According to r2SCAN, Rh$_{6}$TaW (P4/mmm) has a worst-axis ρ$_{0λ}$ of 11.2 ×10⁻¹⁶ Ω m².

According to r2SCAN shifted to the HSE06 gap with spin–orbit coupling, CaCl$_{8}$Pb$_{2}$Sr (P2/m) has a n$_{∞}$ of 1.86, a high-frequency dielectric constant ε$_{∞}$ of 3.45, an index of refraction at 589 nm of 1.91, a Δn (long-wavelength limit) of 0.057, a birefringence at 589 nm of 0.063 and an Abbe's number of 22.

At the r2SCAN level, HfRh$_{6}$Zr$_{5}$ (C2/m) shows a minimum Hf–Rh interatomic distance of 2.71 Å and a minimum Zr–Rh interatomic distance of 2.72 Å.

At the r2SCAN level, La$_{3}$Mg$_{3}$Ni$_{2}$ (C2/m) shows a worst-axis ρ$_{0λ}$ of 30.5 ×10⁻¹⁶ Ω m².

According to r2SCAN, Pt$_{7}$Rh$_{5}$ (C2/m) has a mean Bader effective charge Q$_{B}$ of Rh of 0.22 e and a mean Bader effective charge Q$_{B}$ of Pt of -0.16 e.

According to r2SCAN+rVV10, GeMgTe$_{2}$ (R-3m) has an average Bader volume of Mg of 7.0 Å3, an average Bader volume of Ge of 19.7 Å3 and an average Bader volume of Te of 39.6 Å3.

According to r2SCAN, Cu$_{12}$NiPt$_{3}$ (P4/mmm) has a worst-axis ρ$_{0λ}$ of 9.75 ×10⁻¹⁶ Ω m².

At the r2SCAN+rVV10 level, BiLiP$_{2}$Se$_{6}$ (R-3) shows a per-atom electron population of the occupied Bi(6s) states of 2.0, a DOS-weighted average of E − E$_{VBM}$ over occupied Bi 6s states of -10.22 eV, a per-atom electron population of the occupied Bi(6p) states of 2.3, a per-atom electron population of the occupied P(3p) states of 3.0, a per-atom electron population of the occupied Se(4p) states of 4.5 and a DOS-weighted average of E − E$_{VBM}$ over occupied Se 4p states of -2.39 eV.

According to r2SCAN, LaPdPt (Imma) (remark: metallic, and in good metals electrons carry most of the heat) has a ratio of bulk to shear moduli (K/G) of 2.97, a longitudinal wave speed c$_{L}$ of 4.00 km/s, a transverse sound velocity of 1.93 km/s, a mean acoustic wave velocity of 2.17 km/s, a θ$_{D}$ of 238 K and a minimum lattice thermal conductivity of 0.59 W/(m·K).

At the r2SCAN level, MgZn2Ga8 (C2/m) shows a per-atom electron population of the occupied Zn(3d) states of 9.9, an occupied Zn 3d band centre relative to E$_{F}$ of -7.81 eV, a per-atom electron population of the occupied Ga(4s) states of 1.3, an occupied Ga 4s band centre relative to E$_{F}$ of -5.63 eV, a per-atom electron population of the occupied Ga(4p) states of 2.2 and an occupied Ga 4p band centre relative to E$_{F}$ of -4.14 eV.

At the r2SCAN level, the 119Sn Mössbauer effect in Mg$_{2}$P$_{4}$SiSn (I-4) shows an isomer shift at Sn nuclei (CaSnO$_{3}$ or SnO$_{2}$ standard) of 1.60 mm/s, a QS(Sn) of 0.04 mm/s, a tin electric field gradient (V$_{zz}$) of -0.52 ×10²¹ V/m² and a Sn quadrupolar asymmetry parameter η$_{Q}$ of 0.00.

At the r2SCAN level, BaMgPdAl (R3m) shows a formation energy from the elements of -0.4 eV atom⁻¹.

At the r2SCAN+rVV10 level, Ba3CmSe7 (Imm2) shows a mean Bader effective charge Q$_{B}$ of Ba of 1.44 e, a ⟨q$_{Bader}$⟩(Cm) of 1.77 e and a mean Bader effective charge Q$_{B}$ of Se of -0.87 e.

According to r2SCAN, Co$_{3}$NPt (Pm-3m) has a magnetisation μ$_{0M}$ of 1.20 T and a degree of spin polarisation at the Fermi energy of -84 %.

At the r2SCAN level, As$_{2}$BaPd$_{5}$ (Immm) shows a L* of 72, a CIELAB red-green coordinate a* of -1, a b* value of 1 and a colour coordinate C* (CIELAB) of 2.

At the r2SCAN level, Ca$_{3}$Ge$_{2}$In$_{3}$Rh (P-62m) shows a reflectance at 450 nm of 46 %, a reflectance at 550 nm of 56 %, a reflectance at 633 nm of 50 % and a reflectance at 650 nm of 48 %.